- beta-trisilicon tetranitride (P6_3/m, hexagonal), oxygen-for-nitrogen substitution adjacent to a magnesium-for-silicon substitution, charge 0, spin 1/2, on the N site with 3 Si at a mean 1.74 Å, about C1 symmetry, nucleus: Mg with 3 N at 1.91 to 2.00 Å and 1 O at 1.96 Å, part of the defect, 2.0 Å from the atom with the most spin: PBEsol on HSE06 geometries (remark: the isotropic part lacks core polarization) isotropic ²⁵Mg hyperfine coupling a 2.40 MHz, axial ²⁵Mg hyperfine coupling b (A∥ = a + 2b) -0.14 MHz